Computed values

| formula | symmetry | system | functional | remark | result |
|---|---|---|---|---|---|
| Hf | P63/mmc | I2 stacking fault on (0001), under 3% compressive strain along the plane's normal, counting the work against that constant stress | LDA on r2SCAN geometries | not checked against measurements | fault energy per unit area 364 mJ/m² |
| reaction Ti(NH2)CpCl3* → Ti(NH2)CpCl2* + Cl* on N/Ti-terminated TiN(100) | - | - | harmonic transition-state theory on RPBE//rev-vdW-DF2 | - | decadic logarithm of the forward rate coefficient in s⁻¹ at 200 °C 6.7; decadic logarithm of the forward rate coefficient in s⁻¹ at 300 °C 7.8; decadic logarithm of the forward rate coefficient in s⁻¹ at 400 °C 8.7; log10 of the reverse rate constant in s⁻¹ at 300 °C, per site at unit coverages 10.3 |
| MgCl2(10-14) | - | reaction Mg(N2H4)* + N2H4(g) → Mg(N2H4)2* at a top Mg atom (originally bonded to 5 Cl), 1.56 nm² cell | r2SCAN+rVV10 | not checked against measurements | reaction energy of the ligand's uptake -1.60 eV |
| otherwise H-terminated Si(110) | - | reaction SiH2Cl2(g) → SiHCl2* + H* (dissociative adsorption) at two top atoms that surface each other across a trough (bare Si and bare Si), 1.25 nm² cell | rev-vdW-DF2//r2SCAN+rVV10 | not checked against measurements | E_ads before reaction (negative = bound) -0.27 eV; E_rxn (product vs. separated reactants) -2.34 eV |
| CH3C adsorbed on Co/Si-terminated CoSi2(110) | - | 1.21 nm² cell | r2SCAN+rVV10//rev-vdW-DF2 | not checked against measurements; the surface itself rearranges; lies above a mixture of thinner and denser layers in rev-vdW-DF2; may be too high, as it was run without spin | E_form per adsorbate (mean, 9.1 nm⁻², reference states CH4(g), H2(g)) 2.27 eV |
| (100) facet of δ-ZnCl2 | - | reaction Zn(OCH3)* + Cl* + CH3OH(g) → Zn(OCH3)2* + HCl(g) at a top Zn atom (originally bonded to 4 Cl), 1.82 nm² cell | RPBE//r2SCAN+rVV10 | not checked against measurements | reaction energy of the ligand's uptake 0.70 eV |
| pair of neutral Ni and Sb atoms in vacuum | - | lowest electronic state found, relative to the separate atoms | scalar-relativistic PBE0 | not checked against measurements | interatomic potential at 0.3 Å 8853.2 eV; interatomic potential at 0.35 Å 5955.2 eV; interatomic potential at 0.4 Å 4162.3 eV; interatomic potential at 0.45 Å 2992.1 eV; interatomic potential at 0.5 Å 2136.4 eV; interatomic potential at 0.6 Å 1138.4 eV |
| oxygen vacancy in amorphous indium–gallium oxide (In:Ga atomic ratio 3:1) | - | Fermi level at the conduction band minimum, against ½O2 | DD-PBE0 | a learned potential made the glass; not checked against measurements; some of its traps are shallow in r2SCAN, and may ionise in a larger cell | std. dev. of formation energy over sites, q = 0 0.41 eV |
| rutile TiO2 supercell (8 formula units) with 1 Ge substituting for Ti | - | (110) film at -2% biaxial strain, space group C2/m, the ideal rutile cell's axes a ≤ b, single domain at 0 K and fixed strain | DFT-LDA | the same calculation in r2SCAN+rVV10 missed its lab check; for one orientation of the dopants; undoped rutile TiO2 comes out much too soft | Tr(ε_static)/3 58.9; out-of-plane static dielectric constant 70.9; static relative permittivity along the a axis 57.4; total (electronic + ionic) dielectric constant along b 57.4; c-axis static dielectric constant 61.8 |
| isolated Ir adatom on Ir(111) with in-surface Mn at a concentration of 1/4 ML | - | - | r2SCAN+rVV10 | not checked against measurements; the program warned about an electronic state; the added element's arrangement is assumed | activation energy for adatom hopping along the easiest direction 0.613 eV |
| the aqueous conversion of [Zn(SO4)(OH)(H2O)4]⁻ (octahedral, singlet, ligand bound by 1 sulfuryl O) to [Zn(SO4)(OH)(H2O)2]⁻ (tetrahedral, singlet, ligand bound by 1 sulfuryl O) | - | balanced by liquid water; ligand, in any protonation state: sulfate | PBE0-D3(BJ)/SMD//B3LYP-D4 with no outer waters | not checked against measurements | standard Gibbs free energy change at 25 °C -23.5 kJ/mol |
| cubic O3Y2 | - | Ru_i defect | HSE06 hybrid DFT | a lower state may be missing; less sure for a partly filled d or f shell; the host's gap may be too narrow; this method missed its lab check | ε(0/2−) − Ev 4.84 eV; Ec − ε(0/2−) 0.81 eV |
| amorphous InGaZnO4 (a-InGaZnO4) | - | O atom (bonded to 2 In, 1 Ga and 1 Zn; 3.19 Å from the defect) at an O vacancy holding one H (charge -1; as H on metal; the missing O was bonded to 3 In and 1 Zn; nearest metals Zn at 1.5 Å, Zn at 1.7 Å, Zn at 1.8 Å, Zn at 2.4 Å and Zn at 3.2 Å) | HSE06 on r2SCAN geometries | such values missed their lab check; a learned potential made the glass; metals trap two of the electrons, and in HSE06 such forms are almost never as stable as charge +1; includes a lasting rearrangement of the glass | oxygen-17 quadrupolar coupling C_Q -3.09 MHz |
| tetragonal (P42/nmc) ZrO2 with La on 3.12% of the cation sites and Nb on 3.12% of the cation sites | - | stress-free, one quasi-random Zr30LaNbO64 cell | DFT-LDA | the same calculation in r2SCAN+rVV10 missed its lab check | mean static dielectric constant at fixed strain 40.9; minimum principal static dielectric constant (clamped, constant strain) 21.7; intermediate principal clamped static permittivity ε^S 46.4; largest principal static dielectric constant at fixed strain 54.5 |
| thermal ALD of Mo on Mo(110) using MoO2Br2 and H2 | - | doses: 10 Pa for 2 s then 100 Pa for 10 s, with 5 s purges | a mean-field microkinetic model on optB88-vdW//rev-vdW-DF2 (worse than guessing on published processes) | this model missed its lab check; saturation is unsure, as dense layers rebuild the surface; no growth of Mo; that may be false, as this functional puts deposition too far uphill | net per-cycle Mo growth at 100 °C 0.00 atoms/nm²; net per-cycle Mo growth at 200 °C 0.00 atoms/nm²; net per-cycle Mo growth at 300 °C 0.00 atoms/nm² |
| the reaction Al(CH3)2* + WF6* → Al(CH3)2F* + WF5* on W(110) | - | - | RPBE//rev-vdW-DF2 | this method puts whole depositions too far uphill; an adsorbed state has a lower form, perhaps behind a barrier; a bond is so stretched that an adsorbate may be little more than its pieces | reaction energy for separately adsorbed reactants and products -1.84 eV |
| gas-phase reaction RuF4 → RuF3 + F | - | - | a collision-limit estimate on CCSD(T)//PBE0-D3(BJ) with Lindemann falloff | not checked against measurements | upper-limit log10 k (k in s⁻¹) at 300 °C with 100 Pa of N2 as bath gas -15.1 |
| F on O's site in amorphous In-Ga-Zn oxide (In:Ga:Zn = 4:2:3) | - | at an O site originally bonded to Ga at 1.88 Å, Zn at 2.05 Å, Zn at 2.06 Å, In at 2.41 Å, Fermi level at the conduction band minimum, against ½F2 and ½O2 | DD-PBE0 | a learned potential made the glass; not checked against measurements; one site in one model | formation energy in charge state +1 -0.06 eV; formation energy in charge state -1 0.43 eV |
| Cu | Fm-3m | slip by 1/2[1-10] on (111) | r2SCAN meta-GGA | not checked against measurements | unstable stacking energy, atoms relaxed laterally as well as along the fault normal 187 mJ/m²; normalized displacement at the GSFE curve maximum, with sideways relaxation also allowed 0.74 |
| Σ41 (540)[001] symmetric tilt grain boundary in fcc Ag | - | - | RPBE | not checked against measurements; a lower structure may exist; may depend on the cell's size | W_sep (work of separation) 1.12 J/m^2 |
| pair of neutral Ni and Bi atoms in vacuum | - | lowest electronic state found, relative to the separate atoms | scalar-relativistic Hartree-Fock | not checked against measurements; lacks spin-orbit coupling, which matters here | interatomic potential at 1 Å 203.7 eV; interatomic potential at 1.1 Å 130.4 eV; interatomic potential at 1.2 Å 84.25 eV; interatomic potential at 1.3 Å 55.46 eV; interatomic potential at 1.4 Å 37.24 eV; interatomic potential at 1.5 Å 25.09 eV |
| α-quartz O2Si | P3221 | H_i-B_Si pair, charge -1, spin 1/2, about C1 symmetry | HSE06 hybrid DFT | this charge is never the stable one | spin population summed over all B atoms 0.00 electrons; spin population summed over all H atoms 0.82 electrons; spin population summed over all O atoms 0.18 electrons; spin population summed over all Si atoms 0.00 electrons |
| ZrSi2 | Cmcm | P on Si's site, the 4c Si site whose nearest neighbor is Si at 2.60 Å | RPBE | not checked against measurements | relative formation energy of P (most stable site = 0) under extreme Zr-rich conditions, at which a native defect forms at no energy cost 0.03 eV; relative formation energy of P (most stable site = 0) under extreme Si-rich conditions, at which a native defect forms at no energy cost 0.04 eV; defect formation energy relative to the lowest-energy P site, with chemical potentials halfway between their extremes 0.03 eV |
| the reaction cyclo[CCHCH2CHCHCH]* → cyclo[CCHCHCHCHCH]* + H* on Co(0001) | - | - | RPBE//rev-vdW-DF2 | - | Ea from the adsorbed reactant 0.82 eV |